Hf4TiZn3 [P4/mmm, #123] / r²SCAN / average Bader charge of Hf 0.71 e / average Bader charge of Ti 0.45 e / average Bader charge of Zn -1.10 e
Sr2InIO6 [C2/m, #12] / r²SCAN / average Bader charge of Sr 1.64 e / average Bader charge of In 1.95 e / average Bader charge of I 2.59 e / average Bader charge of O -1.30 e
Ag7Zn2Ga3 [P2/m, #10] / r²SCAN / average Bader charge of Ag -0.13 e / average Bader charge of Zn 0.22 e / average Bader charge of Ga 0.16 e
Cs6BaI8 [R-3, #148] / r²SCAN+rVV10 / average Bader charge of Cs 0.82 e / average Bader charge of Ba 1.49 e / average Bader charge of I -0.80 e
Mg2Pt [Pnma] / r²SCAN / average Bader charge of Mg 1.55 e / average Bader charge of Pt -3.10 e
Tb7CoI12 [R-3, #148] / r²SCAN+rVV10 / average Bader charge of Tb 1.58 e / average Bader charge of Co -2.73 e / average Bader charge of I -0.69 e
Ti2RhIrAs2 [Pm, #6] / r²SCAN / average Bader charge of Ti 1.52 e / average Bader charge of Rh -0.97 e / average Bader charge of Ir -1.24 e / average Bader charge of As -0.42 e
C15H13N3 [P-1] / r²SCAN+rVV10 / average Bader charge of C 0.20 e / average Bader charge of H 0.06 e / average Bader charge of N -1.29 e
TaNi2Ru [I4/mmm, #139] / r²SCAN / average Bader charge of Ta 1.34 e / average Bader charge of Ni -0.34 e / average Bader charge of Ru -0.67 e
BaCaCu2P2 [P-3m1] / r²SCAN / average Bader charge of Ba 1.28 e / average Bader charge of Ca 1.44 e / average Bader charge of Cu -0.04 e / average Bader charge of P -1.32 e
Sr2Pd4Zn3Sn [P-4m2, #115] / r²SCAN / average Bader charge of Sr 1.42 e / average Bader charge of Pd -0.86 e / average Bader charge of Zn 0.12 e / average Bader charge of Sn 0.22 e
Y4TlIn3 [P4/mmm, #123] / r²SCAN / average Bader charge of Y 1.42 e / average Bader charge of Tl -1.43 e / average Bader charge of In -1.41 e
Sc2BiS [R-3m, #166] / r²SCAN / average Bader charge of Sc 1.56 e / average Bader charge of Bi -1.45 e / average Bader charge of S -1.68 e
BaZnWF7 [P21/c, #14] / r²SCAN+U / average Bader charge of Ba 1.77 e / average Bader charge of Zn 1.51 e / average Bader charge of W 2.21 e / average Bader charge of F -0.78 e
dipotassium yttrium pentafluoride [Pnma, #62] / r²SCAN / average Bader charge of K 0.89 e / average Bader charge of Y 2.38 e / average Bader charge of F -0.83 e
YScCuZn [F-43m] / r²SCAN / average Bader charge of Y 1.52 e / average Bader charge of Sc 1.45 e / average Bader charge of Cu -1.52 e / average Bader charge of Zn -1.46 e
C7H8O2 [P21/c, #14] / r²SCAN+rVV10 / average Bader charge of C 0.25 e / average Bader charge of H 0.08 e / average Bader charge of O -1.18 e
ScFeSi [Pnma, #62] / r²SCAN / average Bader charge of Sc 1.52 e / average Bader charge of Fe -0.23 e / average Bader charge of Si -1.29 e
BiTiAsO5 [P-1, #2] / r²SCAN+rVV10 / average Bader charge of Bi 1.96 e / average Bader charge of Ti 2.32 e / average Bader charge of As 1.79 e / average Bader charge of O -1.21 e
RbSb3Se5 [P21/c, #14] / r²SCAN+rVV10 / average Bader charge of Rb 0.82 e / average Bader charge of Sb 0.95 e / average Bader charge of Se -0.73 e
NiCo3As3S5 [R3] / r²SCAN / average Bader charge of Ni 0.39 e / average Bader charge of Co 0.54 e / average Bader charge of As 0.21 e / average Bader charge of S -0.53 e
dipotassium acetylide [I41/acd, #142] / r²SCAN / average Bader charge of K 0.81 e / average Bader charge of C -0.81 e
Au4SnSb [P1, #1] / r²SCAN / average Bader charge of Au -0.37 e / average Bader charge of Sn 0.87 e / average Bader charge of Sb 0.59 e
Zn2V3O8 [P1, #1] / r²SCAN+U / average Bader charge of Zn 1.39 e / average Bader charge of V 2.19 e / average Bader charge of O -1.17 e